First-principles data

rhombohedral ZrTiNi2Si2 in R3m, no. 160, with the lattice vectors of ZrTiPt2Si2 by r²SCAN → elastic stiffness constant C33 149.0 GPa, elastic stiffness constant C44 59.10 GPa, ν_VRH 0.170, aggregate compressional wave velocity VP 5.646 km s⁻¹, transverse sound velocity vt of the polycrystalline aggregate 3.561 km s⁻¹, θD from the mean sound velocity 445.7 K
monoclinic CsAlS2 in C2/c, no. 15, with the lattice vectors of CsAlSe2 by AM05 (remark: doubtful) → orientationally averaged effective hole mass (harmonic average) 2.664 m_e
cubic Sc2Pd6B in Fm-3m, no. 225 by vdW-DF2 (remark: doubtful: it includes the strain energy of another functional's geometry) → ΔEf -0.67 eV/atom
orthorhombic Ru2NiCuAl6 in Amm2, no. 38 by HSE → density of states within about 0.2 eV of the Fermi energy 0.292 states/eV per atom